chalcopyrite CuAlS2 (I-42d, #122), hydrogen at an interstitial site / r²SCAN with HSE06 band edges (remark: further charges may be stable) / zero-phonon line (ZPL) for electron capture at q = +1 1.78 eV / Franck-Condon shift dFC for capture of an electron by a center of charge +1 1.67 eV